Calculated properties

TaNbGe (Fmmm), on the lattice of TaNbSi
functional: DFT-PBEsol
remark: without LO-TO splitting
highest Γ-point phonon frequency: 338 cm^-1

Co₂Mo (Immm), under biaxial strain of +3% in the (001) plane
functional: DFT-r2SCAN
remark: without LO-TO splitting
highest Γ-point phonon frequency: 257 cm^-1

MgSe (magnesium selenide) (P2₁/m), 1.5 GPa
functional: PET-MAD-S 1.6 (machine-learned potential)
remark: without LO-TO splitting
highest Γ-point phonon frequency: 371 cm^-1

HgAgPO₄ (Pc)
functional: SevenNet-l3i5+D3(BJ) (machine-learned potential)
remark: doubtful: it relaxed to a cell whose proportions differ from the given one's by over 8%; without LO-TO splitting
highest Γ-point phonon frequency: 969 cm^-1

ordered Mg₀.₅Cd₀.₅Sc₄Zr (I4/mmm), under biaxial strain of +0.8% in the (110) plane
functional: DFT-PBEsol
remark: without LO-TO splitting
highest Γ-point phonon frequency: 255 cm^-1

CdScNaF₆ (P3)
functional: DFT-PBEsol
remark: without LO-TO splitting
highest Γ-point phonon frequency: 459 cm^-1

Sn₃NiBa (I4mm), under biaxial strain of +1% in the (001) plane
functional: DFT-PBEsol
remark: without LO-TO splitting
highest Γ-point phonon frequency: 203 cm^-1

Ag₅Ni (Cmmm)
functional: DFT-r2SCAN
remark: without LO-TO splitting
highest Γ-point phonon frequency: 182 cm^-1

Cd₂MgCl₆ (C2/m)
functional: HSE06+D3(BJ)
remark: without LO-TO splitting
highest Γ-point phonon frequency: 306 cm^-1

CaRu2Al3 (P4/mmm)
functional: DFT-HSE06
remark: without LO-TO splitting
highest Γ-point phonon frequency: 410 cm^-1

ordered GeSe₀.₅S₀.₂₅Te₀.₂₅ (Cmmm)
functional: DFT (LDA)
remark: without LO-TO splitting
highest Γ-point phonon frequency: 188 cm^-1

CaSnO₃ (calcium tin oxide) (Cmcm)
functional: DFT-PBEsol
remark: without LO-TO splitting
highest Γ-point phonon frequency: 667 cm^-1

IrBaGe (P4/nmm)
functional: DFT-HSE06
remark: without LO-TO splitting
highest Γ-point phonon frequency: 244 cm^-1

SnB2O3F2 (P31m)
functional: rVV10
remark: without LO-TO splitting
highest Γ-point phonon frequency: 946 cm^-1

Al₄NPAs₂ (P4̄2m), +2% biaxial (001) strain at constant perpendicular cell length
functional: DFT-r2SCAN
remark: without LO-TO splitting
highest Γ-point phonon frequency: 469 cm^-1

LiO2Cl (Cmcm), at 2 GPa
functional: BEEF-vdW
remark: without LO-TO splitting
highest Γ-point phonon frequency: 805 cm^-1

Ca3N2 (P63/mmc)
functional: DFT-PBEsol
remark: without LO-TO splitting
highest Γ-point phonon frequency: 504 cm^-1

Tl₃AgP₂Se₂ (P4̄m2)
functional: DFT-r2SCAN
remark: without LO-TO splitting
highest Γ-point phonon frequency: 282 cm^-1

GeSiCSn (Cc), at 5 GPa
functional: PET-MAD-S 1.6+D3(BJ) (machine-learned potential)
remark: without LO-TO splitting
highest Γ-point phonon frequency: 767 cm^-1

Ni5AuSn6 (R-3), -2.25% biaxial strain in the (0001) plane, other dimensions held
functional: DFT-PBEsol
remark: without LO-TO splitting
highest Γ-point phonon frequency: 272 cm^-1

ZnAuNiY (R3m), under biaxial strain of +1.5% in the (0001) plane
functional: DFT-HSE06
remark: without LO-TO splitting
highest Γ-point phonon frequency: 184 cm^-1

Ca2Pb (Fm-3m)
functional: DFT-PBEsol
remark: without LO-TO splitting
highest Γ-point phonon frequency: 169 cm^-1

ordered Sr₀.₅Ca₀.₅O (P4/mmm), in the CaCdO₂ lattice
functional: PET-OMat-S (machine-learned potential)
remark: without LO-TO splitting
highest Γ-point phonon frequency: 442 cm^-1

ordered K₀.₅Na₀.₅LiTe (P4mm)
functional: PET-MAD-S 1.6 (machine-learned potential)
remark: without LO-TO splitting
highest Γ-point phonon frequency: 346 cm^-1

Pd2Si3 (P63/mmc)
functional: PET-OMat-S (machine-learned potential)
remark: without LO-TO splitting
highest Γ-point phonon frequency: 323 cm^-1

Ag₂CaGe₂ (I4/mmm), ε_[110] = -2%, uniaxial
functional: DFT-HSE06
remark: without LO-TO splitting
highest Γ-point phonon frequency: 265 cm^-1

Sc3S2 (R-3m), +2.25% shear strain between [11-20] and [0001]
functional: DFT-HSE06
remark: without LO-TO splitting
highest Γ-point phonon frequency: 346 cm^-1

Rb4HCl3 (Cmmm), at 8 GPa
functional: DFT-PBEsol
remark: without LO-TO splitting
highest Γ-point phonon frequency: 738 cm^-1

BaLiSH (P4/nmm)
functional: DFT-r2SCAN
remark: without LO-TO splitting
highest Γ-point phonon frequency: 710 cm^-1

Ba2ZrTiN4 (P4mm)
functional: DFT-r2SCAN
remark: without LO-TO splitting
highest Γ-point phonon frequency: 779 cm^-1

ZnMgLa₂N (P4/mmm)
functional: DFT-r2SCAN
remark: without LO-TO splitting
highest Γ-point phonon frequency: 519 cm^-1

AgBa₂LiBr₆ (R3)
functional: MACE-MPA-0 (machine-learned potential)
remark: without LO-TO splitting
highest Γ-point phonon frequency: 166 cm^-1